Computed values

- dyscrasite (Ag$_3$Sb) (space group No. 25): GGA-PBEsol superconducting coherence length in the clean limit 853 nm, λ⟨ω²⟩ 46 meV², spread of SC gap Δ(k) over the FS 65 %, defect-free London length λ$_L$ 39 nm, logarithmically averaged phonon energy ħω_log 6.0 meV
- KGeH$_3$ (space group No. 160): r²SCAN formation enthalpy -0.16 eV atom⁻¹
- Tl2Sn2S3 (space group C2/c): r2SCAN+rVV10 net spin moment 0.00 μ_B/atom
- BiScMoO6 (space group Pca21): r²SCAN net spin moment 0.00 μ_B/atom